When Cu6 Ta1 Ti2 [P6/mmm] is calculated with optB88-vdW, the DOS near EF (about ±0.2 eV) is 0.549 states/eV per atom.